DFT results

Calculations on Cu2InGaO4 (space group P-3m1) (uniaxial [1-100] strain of +2.4%, laterally clamped) with MACE-MPA-0 (machine-learned potential) yield a strain energy per atom of 3.928 meV per atom and a stress along the uniaxial loading direction (positive for tension) of 3.894 GPa. With PET-MAD-S 1.6 (machine-learned potential), we obtain for RuCuAl4 (space group Cmmm) (under biaxial strain of -1% in the (100) plane) a strain energy per atom of 2.321 meV per atom and an average in-plane normal stress (+ tensile, − compressive) of -2.664 GPa. Calculations on lithium indium telluride (LiInTe2) (space group R3m) (under biaxial strain of +1% in the (0001) plane) with PET-OMat-S+D3(BJ) (machine-learned potential) yield a strain energy per atom of 1.134 meV per atom and an average in-plane normal stress (+ tensile, − compressive) of 0.567 GPa. Calculations on Ga2CS (space group P3m1) (under biaxial strain of +3.6% in the (10-10) plane) with rSCAN yield a strain energy per atom of 21.98 meV per atom and an average in-plane normal stress (+ tensile, − compressive) of 5.480 GPa. Calculations on SiGeC2 (space group P-6m2) (-0.75% biaxial strain in the (10-10) plane) with rev-vdW-DF2 yield a strain energy per atom of 1.246 meV per atom and an average in-plane normal stress (+ tensile, − compressive) of -1.725 GPa. Calculations on CuSn4 (space group Ccce) (under biaxial strain of +1% in the (001) plane) with PBE yield a strain energy per atom of 1.167 meV per atom and an average in-plane normal stress (+ tensile, − compressive) of 0.955 GPa. Calculations on Mg2GeSiO6 (space group R3) (shear strain of +4.5% between the [11-20] and [0001] directions) with MACE-MPA-0 (machine-learned potential) yield a strain energy per atom of 5.202 meV per atom and a τ of 3.879 GPa. With PBEsol, we obtain for Ga3V3N8 (space group P-6) (under biaxial strain of +1% in the (0001) plane) a strain energy per atom of 1.975 meV per atom and an average in-plane normal stress (+ tensile, − compressive) of 2.671 GPa. Calculations on beta-Ga2O3 (space group C2/m) (+2% uniaxial strain along [010]) with PBE yield a strain energy per atom of 3.100 meV per atom and a stress along the uniaxial loading direction (positive for tension) of 4.628 GPa. With PET-OMat-S (machine-learned potential), we obtain for HfGe4SiN8 (space group C2/m) (-2.25% [001] uniaxial strain) a strain energy per atom of 6.638 meV per atom and a stress along the uniaxial loading direction (positive for tension) of -9.219 GPa. Calculations on 1T-tin(IV) sulfide (under biaxial strain of -1.2% in the (0001) plane) with PBE+D3(BJ) yield a strain energy per atom of 3.153 meV per atom and an average in-plane normal stress (+ tensile, − compressive) of -1.853 GPa. Calculations on FeCoNi (space group P3m1) (+1% [0001] uniaxial strain) with MACE-MPA-0 (machine-learned potential) yield a strain energy per atom of 0.919 meV per atom and a stress along the uniaxial loading direction (positive for tension) of 2.602 GPa. Calculations on Sn2Si3Ge5 (space group Cm) (ε_biax = +2.4% in the (100) plane, all other strains zero) with PET-OMAD-S (machine-learned potential) yield a strain energy per atom of 12.52 meV per atom and an average in-plane normal stress (+ tensile, − compressive) of 3.305 GPa. With r2SCAN, we obtain for tin carbide (SnC) (space group R3m) (under biaxial strain of +1.5% in the (0001) plane) (remark: doubtful: it includes the strain energy of another functional's geometry) a strain energy per atom of 14.66 meV per atom. Calculations on lithium beryllium silicate (Li2BeSiO4) (space group Pc) (+0.75% [010] uniaxial strain) with CHGNet 0.3.0+D3(BJ) (machine-learned potential) yield a strain energy per atom of 0.184 meV per atom and a stress along the uniaxial loading direction (positive for tension) of 0.903 GPa. Calculations on LiBe2SiGe (space group P4/nmm) (under biaxial strain of -1.5% in the (001) plane) with LDA yield a strain energy per atom of 3.760 meV per atom and an average in-plane normal stress (+ tensile, − compressive) of -2.958 GPa. Calculations on Sn4S5Se3 (space group P3m1) (under biaxial strain of +2.4% in the (0001) plane) with PBE+D3(BJ) yield a strain energy per atom of 10.63 meV per atom and an average in-plane normal stress (+ tensile, − compressive) of 2.915 GPa. With PET-OMat-S (machine-learned potential), we obtain for Ti2W2AlC3 (space group P3m1) (+1.5% biaxial strain in the (0001) plane) a strain energy per atom of 6.989 meV per atom and an average in-plane normal stress (+ tensile, − compressive) of 5.987 GPa. With PET-OMat-S+D3(BJ) (machine-learned potential), we obtain for Cu2BiSbS4 (space group P2_1/m) (-1.2% [010] uniaxial strain) a strain energy per atom of 0.582 meV per atom and a stress along the uniaxial loading direction (positive for tension) of -0.777 GPa. With rigid-ion Morse (force field), we obtain for Mg5ZnO6 (space group C2/m) (under biaxial strain of -0.75% in the (010) plane) a strain energy per atom of 1.146 meV per atom and an average in-plane normal stress (+ tensile, − compressive) of -2.644 GPa. With r2SCAN, we obtain for an atomically thin sheet of molybdenum(IV) sulfide (MoS2) (strained +0.8% along both in-plane axes) a strain energy per atom of 1.784 meV per atom and a mean normal membrane stress (tension positive) of 1.377 N/m. With PET-OMat-S (machine-learned potential), we obtain for nickel tantalate (NiTa2O6) (space group P-1) (under biaxial strain of -1% in the (001) plane) a strain energy per atom of 1.334 meV per atom and an average in-plane normal stress (+ tensile, − compressive) of -1.647 GPa. Calculations on RuIrSi4 (space group R-3m) (+0.5% biaxial strain in the (0001) plane) with PET-MAD-S 1.6 (machine-learned potential) (remark: doubtful: it relaxed to a cell whose proportions differ from the given one's by over 8%) yield a strain energy per atom of 0.631 meV per atom and an average in-plane normal stress (+ tensile, − compressive) of 1.308 GPa. With SevenNet-0+D3(BJ) (machine-learned potential), we obtain for YAl2N3 (space group Cmc2_1) (+2% [010] uniaxial strain) a strain energy per atom of 2.350 meV per atom and a stress along the uniaxial loading direction (positive for tension) of 3.091 GPa.